Calculated properties

With r²SCAN, we obtain for W₂CoNiSi₂ in C2/m a theoretical density of 12.42 g cm⁻³, an energy relative to the most stable decomposition products of 33 meV per atom, an atomization energy per atom of 6.14 eV/atom and a total DOS at the Fermi energy of 0.49 per eV per atom.
Calculations on K2LaNpO6 in I4/m with HSE06 yield a theoretical energy gap of 3.1 eV.
With r²SCAN+rVV10, we obtain for LiBaAs in P6₃/mmc a theoretical density of 4.50 g cm⁻³, an energy relative to the most stable decomposition products of -50 meV per atom and an atomization energy per atom of 3.49 eV/atom.
With r²SCAN+U with independent particles and r²SCAN+U's gap, we obtain for ilmenite-type CoMnO₃ (gap: own, wavelength: 589, thickness: 500) an IPA optical dielectric constant of 7.70.
With r²SCAN, we obtain for Cs3Cu2(ClO4)Cl6 in Cm a theoretical direct band gap of 1.00 eV.
With G0W0 from r²SCAN, we obtain for potassium hexafluorophosphate in R3̄ (start: r²SCAN) a minimum direct G0W0 band gap (r2SCAN starting point) of 13.33 eV and a G₀W₀/r²SCAN gap difference Eg(direct) − Eg(fundamental) of 0.00 eV.
With GGA-PBE, we obtain for Ta₂SiO₇ in F222 a total magnetic moment per atom of 0.0 μB per atom.
Calculations on Rb₇V₂F₁₁ in Cmmm with r²SCAN+U yield a mean atomic volume of 19 A^3/atom.
With r²SCAN+rVV10, we obtain for KNb₂O₄ in Pmm2 (species: O2) an energy released on O₂ uptake of 8.17 eV per molecule and a first-step O₂ uptake by mass of 3.2 %.
Calculations on Li₃Fe₂InO₆ in C2/m with r²SCAN+U yield a maximum atomic magnetic moment μ_max of 4.01 Bohr magnetons, a magnetization of 0.00 T and an energy of the lowest non-ferromagnetic order relative to the ferromagnetic state of -3 meV per magnetic atom.
With r²SCAN, we obtain for Ti₂RuP₃ in R3̄c a ΔHf of -1.0 eV/atom.
Calculations on SrCa₂Zr₂O₇ in Cmc2₁ with r²SCAN yield a theoretical energy gap of 4.4 eV.
Calculations on Fe₂NiIrPt in Cm with r²SCAN yield a theoretical density of 14.09 g cm⁻³, an energy relative to the most stable decomposition products of 109 meV per atom, an atomization energy per atom of 5.49 eV/atom and a total DOS at the Fermi energy of 0.65 per eV per atom.
With r²SCAN, we obtain for LaAlH₆ in R3̄m a theoretical density of 3.69 g cm⁻³, an energy relative to the most stable decomposition products of -52 meV per atom and an atomization energy per atom of 3.12 eV/atom.
With r²SCAN+U+rVV10, we obtain for Mn(OH)Cl in Pmn2₁ an energy of the lowest non-ferromagnetic order relative to the ferromagnetic state of -30 meV per magnetic atom.
Calculations on gallium oxychloride in Cmcm with r²SCAN+rVV10 yield a theoretical density of 4.01 g cm⁻³, an energy relative to the most stable decomposition products of 10 meV per atom and an atomization energy per atom of 4.19 eV/atom.